DFT results

CsK₃AuCl₃ (Pm3̄m) by BEEF-vdW => energy of mixing from K4AuCl3 and Cs4AuCl3 in the Pm-3m structure 21.45 meV/atom, Poisson's ratio (Hill average) 0.278, longitudinal speed of sound in a polycrystal 2.785 km/s, transverse speed of sound in a polycrystal 1.545 km/s, elastic Debye temperature 150.9 K